{"formula": "Mo9Se11", "sg": "P63/m", "xc": "r²SCAN", "real part of the dielectric function at 633 nm": 9.5, "imaginary part of the dielectric constant at a wavelength of 633 nm": 9.3}
{"formula": "LuMg3Rh4", "sg": "R-3m", "xc": "r²SCAN", "real part of the dielectric function at 633 nm": -5.3, "imaginary part of the dielectric constant at a wavelength of 633 nm": 12}
{"formula": "AgPd8Si2", "sg": "Immm", "xc": "r²SCAN", "real part of the dielectric function at 633 nm": -9.9, "imaginary part of the dielectric constant at a wavelength of 633 nm": 20}
{"formula": "Ca2Cu2Ge3", "sg": "Cmcm", "xc": "r²SCAN", "real part of the dielectric function at 633 nm": 10, "imaginary part of the dielectric constant at a wavelength of 633 nm": 12}
{"formula": "SrSc2In9", "sg": "P4/mmm", "xc": "r²SCAN", "real part of the dielectric function at 633 nm": -19, "imaginary part of the dielectric constant at a wavelength of 633 nm": 23}
{"formula": "Al2NiZr6", "sg": "P-62m", "xc": "r²SCAN", "real part of the dielectric function at 633 nm": -0.20, "imaginary part of the dielectric constant at a wavelength of 633 nm": 26}
{"formula": "B12KNp", "sg": "Fm-3m", "xc": "r²SCAN", "real part of the dielectric function at 633 nm": 9.7, "imaginary part of the dielectric constant at a wavelength of 633 nm": 3.6}
{"formula": "CaPd5Sn3", "sg": "Cmcm", "xc": "r²SCAN", "real part of the dielectric function at 633 nm": -8.2, "imaginary part of the dielectric constant at a wavelength of 633 nm": 17}
{"formula": "B2CaLaPt8", "sg": "P6/mmm", "xc": "r²SCAN", "real part of the dielectric function at 633 nm": -3.3, "imaginary part of the dielectric constant at a wavelength of 633 nm": 21}
{"formula": "ScAuSi", "sg": "P-6m2", "xc": "r²SCAN", "real part of the dielectric function at 633 nm": 4.6, "imaginary part of the dielectric constant at a wavelength of 633 nm": 18}
{"formula": "Ga2CrTe4", "sg": "P-3m1", "xc": "r²SCAN+rVV10", "real part of the dielectric function at 633 nm": 8.5, "imaginary part of the dielectric constant at a wavelength of 633 nm": 5.3}
{"formula": "Ga3Sr2Zn2", "sg": "C2/m", "xc": "r²SCAN", "real part of the dielectric function at 633 nm": -2.8, "imaginary part of the dielectric constant at a wavelength of 633 nm": 16}